amorphous mixed oxide of indium, gallium and zinc in the atomic proportions 1:3:6, O atom (bonded to 2 Ga and 1 Zn; to 3 Ga and 1 Zn without the defect; 3.55 Å from the defect) at an O vacancy (charge +2; the missing O was bonded to 1 Ga and 2 Zn; nearest metals Ga at 1.8 Å, Zn at 2.6 Å, Zn at 3.0 Å, Zn at 3.3 Å and Zn at 3.5 Å)
functional: DFT-r2SCAN
remark: such values missed their lab check; a learned potential made the glass; includes a lasting rearrangement of the glass
quadrupole coupling C_Q of ¹⁷O: 3.21 MHz
field-gradient asymmetry η: 0.18

amorphous In-Ga-Zn oxide (In:Ga:Zn = 2:1:2), O atom (bonded to 3 In and 1 Zn at 1.95 to 2.64 Å), defect-free, quenched sample 4
functional: HSE06 on r2SCAN geometries
remark: such values missed their lab check; a learned potential made the glass
quadrupole coupling C_Q of ¹⁷O: 2.94 MHz

am-Ga2O3, O atom (bonded to 3 Ga; 3.13 Å from the defect) at interstitial H (charge -1; as a hydroxyl; nearest metals Ga at 2.3 Å, Ga at 2.5 Å, Ga at 2.6 Å, Ga at 2.9 Å and Ga at 3.2 Å)
functional: LAK on r2SCAN geometries
remark: such values missed their lab check; a learned potential made the glass; metals trap two of the electrons, and in HSE06 such forms are almost never as stable as charge +1; includes a lasting rearrangement of the glass
quadrupole coupling C_Q of ¹⁷O: 5.92 MHz

amorphous In-Ga-Zn oxide (In:Ga:Zn = 1:1:2), O atom (bonded to 1 In and 2 Ga at 1.86 to 2.20 Å), defect-free, quenched sample 2
functional: LAK on r2SCAN geometries
remark: such values missed their lab check; a learned potential made the glass
quadrupole coupling C_Q of ¹⁷O: 3.82 MHz